1. B-V2O5 in C2/c, temperature: 300: Boltzmann equation in r²SCAN+U average κ_lat (r2SCAN+U, 300 K) 6.90 W/mK, lattice thermal conductivity along the least conductive direction at 300 K (BTE, r2SCAN+U) 5.11 W/mK, ratio of maximum to minimum directional lattice thermal conductivity at 300 K from the Boltzmann transport equation with r2SCAN+U 1.78, average frequency-normalised phonon broadening at 300 K at the r2SCAN+U level 2.3 %, off-diagonal share of the phonon thermal conductivity at 300 K in an r2SCAN+U BTE calculation 9.98 %; vs experiment: V2O5 (Pmmn): thermal conductivity 4.4 W/(m K) (298 K)
2. Gd₇ScMo₆O₃₀ in R-3, temperature: 300: Boltzmann equation in r²SCAN+U (remark: without scattering by spins) average κ_lat (r2SCAN+U, 300 K) 1.50 W/mK, lattice thermal conductivity along the least conductive direction at 300 K (BTE, r2SCAN+U) 1.48 W/mK, ratio of maximum to minimum directional lattice thermal conductivity at 300 K from the Boltzmann transport equation with r2SCAN+U 1.04
3. Pt₂TiO₆ in P321, temperature: 300: Boltzmann equation in r²SCAN+U average κ_lat (r2SCAN+U, 300 K) 27.0 W/mK, lattice thermal conductivity along the least conductive direction at 300 K (BTE, r2SCAN+U) 23.86 W/mK, ratio of maximum to minimum directional lattice thermal conductivity at 300 K from the Boltzmann transport equation with r2SCAN+U 1.40, mean relative phonon linewidth at 300 K (BTE, r2SCAN+U) 0.64 %, off-diagonal share of the phonon thermal conductivity at 300 K in an r2SCAN+U BTE calculation 1.45 %
4. Mo₂O₃(PO₄)₂ in Fmm2, temperature: 300: Boltzmann equation in r²SCAN+U average κ_lat (r2SCAN+U, 300 K) 1.56 W/mK, lattice thermal conductivity along the least conductive direction at 300 K (BTE, r2SCAN+U) 1.07 W/mK, ratio of maximum to minimum directional lattice thermal conductivity at 300 K from the Boltzmann transport equation with r2SCAN+U 2.21, mean relative phonon linewidth at 300 K (BTE, r2SCAN+U) 7.49 %, off-diagonal share of the phonon thermal conductivity at 300 K in an r2SCAN+U BTE calculation 39.63 %